First-principles data

crystal  symmetry  system  theory  remark  result
hexagonal NbS2  P63/mmc  -  r2SCAN+rVV10  -  overall nucleus-to-nucleus thickness of the 2D sheet 3.12 Å; single-layer strain on separation from the parent crystal 0.0 %; bulk interlayer spacing 6.07 Å; closest interlayer contact distance 3.52 Å
AgInGeTe4  I-4  Ge vacancy, in the growth that favours it most  r2SCAN+rVV10 with HSE06 band edges  further charges may be stable  formation energy with the Fermi level at midgap 1.87 eV
orthorhombic Co3B  Pnma  (010) facet, top layer half a plane of Co, then Co and, on the other side, top layer half a plane of Co, then CoB  r²SCAN  -  average surface energy of the two slab faces 2.87 J/m2; mean surface stress (fxx + fyy)/2 (tension positive) 1.7 N/m
chalcopyrite MgSnAs2  I-42d  Sn on Mg's site  HSE  further charges may be stable  double donor level (+/2+) above Ev 1.17 eV; double donor level (+/2+) below Ec 0.12 eV